Cd$_2$MgO$_2$S$_2$Zn (Amm2), neutral vacant cadmium site, 32-atom cell, from the pure elements by GGA-PBE => formation energy 4.5 eV
ZrS2, neutral S vacancy in a sheet, 36-atom cell, Zr-rich by GGA-PBEsol (remark: doubtful: it includes the strain energy of another functional's geometry) => formation energy 0.5 eV
Ge5Si (P63mc), neutral Ge vacancy (site 5 of 5), 48-atom cell, Ge-rich by GGA-PBE => formation energy 2.2 eV
HfZr3CN3 (Amm2), neutral N-on-C antisite, 32-atom cell, from the pure elements by SevenNet-0 (machine-learned potential) => formation energy -1.4 eV